DFT results

Calculations on the (010) surface of Pb2SnS3 (Pmmn) (12.4 Å film) with DFT-PBEsol yield a valence band maximum below the vacuum level of 4.1 eV. With DFT-PBEsol, we obtain for Au6Ag5Ge (Immm) an electronic DOS in a window of about ±0.4 eV centered on the Fermi energy of 0.300 states/eV per atom, a Voigt–Reuss–Hill shear modulus of 23.38 GPa, a modulus of elasticity (Hill average) of 66.43 GPa, a Voigt-Reuss-Hill Poisson ratio ν_VRH of 0.421, a longitudinal sound velocity vl (polycrystalline) of 3.408 km/s and an isotropic aggregate VS of 1.261 km/s. With DFT-PBEsol, we obtain for V5Co8 (R-3m) a mean atomic volume of 11 Å3/atom. Calculations on LaLuGa2O6 (R32) with DFT-HSE06 (remark: doubtful: the cell and its end members may not have kept one structure) yield a mixing energy relative to LaGaO3 and LuGaO3 in the R-3c structure of 17.12 meV atom⁻¹. Calculations on an aluminum-for-nickel substitution (Al_Ni) (site 2 of 3) in MnFe5PdNi3 (P4mm) (16.7% Al substitution) with DFT-r2SCAN yield an electronic DOS in a window of about ±0.4 eV centered on the Fermi energy of 0.612 states/eV per atom, a degree of spin polarisation around EF of -51.64 %, a net spin magnetic moment per cell of 39.43 Bohr magnetons and a largest local magnetic moment (spin contribution) of 3.553 Bohr magnetons. With mBEEF, we obtain for Al(001) (P4132) (thickness t = 6.9 Å) an electronic DOS in a window of about ±0.2 eV centered on the Fermi energy of 0.431 states/eV per atom. With DFT-PBEsol, we obtain for the (100) surface of NaCuF3 (Pnma) (11.1 Å film) (remark: doubtful: two programs disagree under PBEsol) a total magnetic moment per atom of 0.1 Bohr magnetons per atom. With DFT-r2SCAN, we obtain for Zr4CN3 (P4/mmm) an electronic DOS in a window of about ±0.2 eV centered on the Fermi energy of 0.292 states/eV per atom.